Computed values

compound	case	theory	remark	result
6-atom Mn nanocluster on a single-layer 1T-PtSe₂ nanosheet	most favorable adsorption geometry found, cluster unreacted with the surface	DFT (PBEsol)	the same calculation in r2SCAN+rVV10 missed its lab check; rests on an intact structure that is metastable against reacting with the surface; a cluster reacted with the surface in this method; its magnetic state differs between methods; the flat form isn't level	per-atom atomisation energy of the adsorbed cluster into gas-phase atoms, leaving the clean slab 2.68 eV
Nb4 supported on trimethylsilylated α-cristobalite SiO₂(101) with OSiMe3 and OH surface densities of 2.4 and 2.4 nm⁻², respectively	most favorable adsorption geometry found, cluster unreacted with the surface	HSE06+D3(BJ)//r2SCAN+rVV10	the same calculation in r2SCAN+rVV10 missed its lab check; may include a change of the surface itself; an atom lies within the surface; rests on an intact structure that is metastable against reacting with the surface	per-atom atomisation energy of the adsorbed cluster into gas-phase atoms, leaving the clean slab 3.48 eV; E_frag (2 + 2 atoms, fragments adsorbed) 4.11 eV
Pd_4 on Si(111) terminated with 1 ML CH₃, counted as one CH₃ per top Si atom	most favorable adsorption geometry found, cluster unreacted with the surface	HSE06+D3(BJ)//r2SCAN+rVV10	the same calculation in r2SCAN+rVV10 missed its lab check; an atom lies within the surface; the lowest form lies wholly beneath the top layer; the flat form isn't level	per-atom atomisation energy of the adsorbed cluster into gas-phase atoms, leaving the clean slab 3.47 eV